Calculated properties

- am-InGaZnO4, O atom (bonded to 2 In, 1 Ga and 1 Zn; 3.47 Å from the defect) at interstitial H (charge +1; as a hydroxyl; nearest metals Zn at 2.2 Å, Ga at 2.3 Å, In at 2.4 Å, In at 2.6 Å and Zn at 2.7 Å): r2SCAN meta-GGA (remark: not checked against measurements; a learned potential made the glass; without the cell's charged background, about 0.2 eV higher per unit of positive charge; with the core hole its sign may differ) initial-state chemical shift of the O 1s binding energy from its mean in the defect-free film -0.03 eV, initial-state oxygen 1s core-electron binding energy minus that of the same atom without the defect 0.07 eV